DFT results

When polar orthorhombic (Pca21) HfO₂ with Ce on 12.5% of the cation sites ((111)-oriented film at +2% epitaxial strain, biaxial, one Hf₂₈Ce₄O₆₄ special quasirandom structure, uniform switching in which polar layers become spacers and vice versa) is calculated with r²SCAN+rVV10 (remark: this method missed its lab check; another path to the same state is lower; real films switch at far lower fields), the E_c,int from the path's maximum slope, forward direction is 12.7 MV/cm and the intrinsic switching field from the maximum slope of the energy path, backward is 11.9 MV/cm.